## TaW₂N₃ in P4/mmm
r2SCAN meta-GGA results
bulk modulus K: 348 GPa

## HfAgSn₂ in P4/mmm
GGA-PBEsol results
bulk modulus K: 99 GPa

## LaZn₃Si in P4mm
MACE-MPA-0 (machine-learned potential) results
bulk modulus K: 76 GPa

## Cu2Ga2SO3 in Cm
GGA-PBEsol results
bulk modulus K: 107 GPa